[HISS + transition-state theory with r²SCAN prefactors] interstitial H in non-crystalline InGaZnO4, mean over sites (remark: a learned potential made the glass; not checked against measurements; in r2SCAN it would probably ionise first at some sites): log10 of the lowest-barrier hop's rate per second (charge -1, H moves among the metals, at 100 °C) = 1.7, log10 of the lowest-barrier hop's rate per second (charge -1, H moves among the metals, at 250 °C) = 5.0, log10 of the lowest-barrier hop's rate per second (charge -1, H moves among the metals, at 400 °C) = 6.8